Calculated properties

α-Al2O3 in R-3c, Fe on Al's site, charge -2, spin 3/2, about C3 symmetry, nucleus: Al with 6 O at 1.77 to 2.03 Å, 3.1 Å from the atom with the most spin, mean of 3 alike | HSE06 (remark: the isotropic part lacks core polarization) | smallest-magnitude principal value of the ²⁷Al hyperfine tensor: 0.01 MHz | intermediate-magnitude principal component of A(²⁷Al): -0.03 MHz | ²⁷Al principal hyperfine constant Aii (largest in magnitude): 2.02 MHz
2H-AlN, As at the Al position (AsAl), charge -1, spin 1/2, about Cs symmetry, nucleus: Al with 4 N at 1.89 to 1.90 Å, 2.81 Å from the atom with the most spin, mean of 2 alike | HSE06 (remark: this charge is never the stable one; the isotropic part lacks core polarization) | smallest-magnitude principal value of the ²⁷Al hyperfine tensor: 1.54 MHz | intermediate-magnitude principal component of A(²⁷Al): -4.12 MHz | ²⁷Al principal hyperfine constant Aii (largest in magnitude): -4.64 MHz